TiPt<sub>2</sub>Zn<sub>2</sub> (Cmmm) / r2SCAN / ε<sub>2</sub> at 3 eV excluding the intraband (Drude) term 14 / ε<sub>2</sub> at 5 eV excluding the intraband (Drude) term 12
Hf<sub>3</sub>Zr<sub>4</sub>P<sub>8</sub> (C2/m) / r2SCAN / ε<sub>2</sub> at 3 eV excluding the intraband (Drude) term 9.3 / ε<sub>2</sub> at 5 eV excluding the intraband (Drude) term 11
Rh9Ir2Pd (P4/mmm) / r2SCAN / ε<sub>2</sub> at 3 eV excluding the intraband (Drude) term 16 / ε<sub>2</sub> at 5 eV excluding the intraband (Drude) term 4.0
La<sub>5</sub>RuSn<sub>2</sub> (Pbam) / r2SCAN / ε<sub>2</sub> at 3 eV excluding the intraband (Drude) term 14 / ε<sub>2</sub> at 5 eV excluding the intraband (Drude) term 8.4
Hf<sub>2</sub>CuSi<sub>2</sub> (C2/m) / r2SCAN / ε<sub>2</sub> at 0.5 eV excluding the intraband (Drude) term 38 / ε<sub>2</sub> at 0.75 eV excluding the intraband (Drude) term 25 / ε<sub>2</sub> at 1 eV excluding the intraband (Drude) term 21 / ε<sub>2</sub> at 1.25 eV excluding the intraband (Drude) term 25 / ε<sub>2</sub> at 1.5 eV excluding the intraband (Drude) term 27 / ε<sub>2</sub> at 2 eV excluding the intraband (Drude) term 18
Sr<sub>2</sub>CuIn (Amm2) / r2SCAN / ε<sub>2</sub> at 3 eV excluding the intraband (Drude) term 5.2 / ε<sub>2</sub> at 5 eV excluding the intraband (Drude) term 3.3
Y<sub>2</sub>Pt<sub>4</sub>ZnGe<sub>3</sub> (P-4m2) / r2SCAN / ε<sub>2</sub> at 3 eV excluding the intraband (Drude) term 8.7 / ε<sub>2</sub> at 5 eV excluding the intraband (Drude) term 7.8
Y2PdZn7 (P-4m2) / r2SCAN / ε<sub>2</sub> at 0.5 eV excluding the intraband (Drude) term 110 / ε<sub>2</sub> at 0.75 eV excluding the intraband (Drude) term 52 / ε<sub>2</sub> at 1 eV excluding the intraband (Drude) term 34 / ε<sub>2</sub> at 1.25 eV excluding the intraband (Drude) term 21 / ε<sub>2</sub> at 1.5 eV excluding the intraband (Drude) term 14 / ε<sub>2</sub> at 2 eV excluding the intraband (Drude) term 7.5